Computed values

DFT (r2SCAN) gives the (110) facet of YScPd₂ in #225 (thickness t = 4.8 Å) a density of states within about 0.2 eV of the Fermi energy of 0.768 states/eV per atom.
hybrid DFT (HSE06) predicts that the (100) facet of Ni₄Zn in #87 (thickness t = 8.3 Å) has a density of states within about 0.2 eV of the Fermi energy of 0.182 states/eV per atom, a degree of spin polarisation around E_F of -6.73 % and a highest spin moment of any atom of 1.033 Bohr magnetons.
DFT (PBEsol) gives the (110) facet of Au₂Ag₇Ga₂ in #12 (thickness t = 9.3 Å) a density of states within about 0.2 eV of the Fermi energy of 0.364 states/eV per atom.
hybrid DFT (HSE06) predicts that the (101) surface of Ti3MoRu2 in P4/mmm (11.6 Å film) has a density of states within about 0.2 eV of the Fermi energy of 0.420 states/eV per atom.
DFT (r2SCAN) predicts that the (110) surface of SrGaSb in Pnma (8.3 Å film) has a density of states within about 0.2 eV of the Fermi energy of 0.178 states/eV per atom.
HISS+SOC gives a thin (101)-oriented layer of BaPt₄Al₄ (about 8 Å thick, orientation given in the ordered crystal's axes, with indium in place of the outermost aluminum) a density of states within about 0.2 eV of the Fermi energy of 0.384 states/eV per atom.
DFT (PBEsol) predicts that the (001) facet of Cu₂In in #63 (thickness t = 10.7 Å) has a density of states within about 0.2 eV of the Fermi energy of 0.340 states/eV per atom.
DFT (PBEsol) gives V₅Cr in #65 a density of states within about 0.2 eV of the Fermi energy of 1.488 states/eV per atom, a shear modulus (VRH average) of 35.48 GPa, an aggregate Young's modulus Y (VRH) of 100.7 GPa, a ν_VRH of 0.420, a longitudinal wave velocity of the polycrystalline aggregate of 6.168 km s⁻¹ and a transverse elastic wave velocity in the polycrystal of 2.295 km s⁻¹.